First-principles data

When antisite mixing between the sublattices of Al₆Re in Cmcm, #63 (long-range atomic order 0.00, ordered limit 1, random limit 0) is calculated with PBEsol (remark: the perfect host distorts too; the lattice partly rebuilt itself on relaxing; a cell changed shape, which a film might not allow; not fully relaxed), the typical nearest-neighbor distance d(Re–Re) is 3.13 Å, the typical nearest-neighbor distance from Re to Al is 2.53 Å and the typical nearest-neighbor distance d(Al–Al) is 2.64 Å.